First-principles data

| Formula | Symmetry | Case | Functional | Remark | Calculated E_gap [eV] |
|---|---|---|---|---|---|
| Ag4SiGeSe2S4 | Cm, monoclinic | - | HSE06 | - | 1.0 |
| FeGa2Te4 | P-42m, tetragonal | - | LAK | not the ground state | 0.2 |
| InGa2AsSb2 | P3m1, trigonal | (10-10) plane strained biaxially by -1.5% | rSCAN | - | 0.0 |
| YAg2GaS4 | I-4, tetragonal | with the lattice vectors of ScAg2GaS4 | HSE06 | - | 2.8 |
| BaB2SnO6 | R-3 | - | HISS+SOC | - | 6.8 |
| LiBSe2 | I-42d, tetragonal | external pressure of 1.5 GPa | HSE06 | - | 2.7 |
| Sr2Au4ZnAgAl4 | C2/m | at 0.5 GPa | PBEsol | - | 0.0 |
| FrAg3S2 | C2/m, monoclinic | - | HSE06 | - | 2.9 |